DFT results

r²SCAN run on Gd3Ni7B2 (P63/mmc) finished: average Bader charge of Gd = 1.34 e, average Bader charge of Ni = -0.47 e, average Bader charge of B = -0.35 e
r²SCAN run on Cs2Sr2IrO6 (C2/m, No. 12) finished: m*_DOS (electrons) = 9.7 m_0, effective density of states in the conduction band at room temperature = 7.6e+20 per cm³, separation between the lowest conduction band and the next one of the same spin = 0.00 eV, hole eff. mass = 6.9 m_0, valence band DOS mass = 13 m_0, effective density of states in the valence band at room temperature = 1.2e+21 per cm³